DFT results

Calculations on an In atom (neighbours O at 2.06, 2.14, 2.18 and 2.24 Å; nearest metal In at 3.29 Å; 1.95 Å from the defect) with the most spin in its sphere at an O vacancy with one H 2.5 Å away (charge 0; as H on metal; the missing O was bonded to 3 In and 1 Zn; the metals nearest to the vacant site are In at 2.0 Å, In at 2.4 Å, In at 2.5 Å, In at 2.5 Å and Zn at 3.7 Å) in amorphous In-Zn oxide (In:Zn = 5:1) with LAK on r²SCAN geometries (remark: a learned potential made the glass; it may ionize in a larger cell; this form is never the stable one in HSE06) yield a site-projected s spin magnetisation (PAW sphere) of 0.119 electrons, a p contribution to the atom's net spin in its projector augmented-wave (PAW) sphere of 0.092 electrons and a d-orbital spin population in the atom's PAW sphere of 0.000 electrons. Calculations on an In atom (neighbours O at 2.06, 2.07, 2.11, 2.16 and 2.33 Å; nearest metal In at 3.02 Å; 4.61 Å from the defect) at an O vacancy holding one H (charge 0; as H on metal; the missing O was bonded to 1 In, 1 Ga and 1 Zn; nearest metals Zn at 1.7 Å, Ga at 1.8 Å, In at 2.3 Å, Zn at 3.4 Å and Zn at 3.5 Å) in amorphous phase of In-Ga-Zn-O with 5:1:6 cation stoichiometry with HSE06 on r²SCAN geometries (remark: a learned potential made the glass; it may ionize in a larger cell; this form is never the stable one in HSE06) yield a site-projected s spin magnetisation (PAW sphere) of 0.002 electrons, a p contribution to the atom's net spin in its projector augmented-wave (PAW) sphere of 0.000 electrons and a d-orbital spin population in the atom's PAW sphere of 0.000 electrons.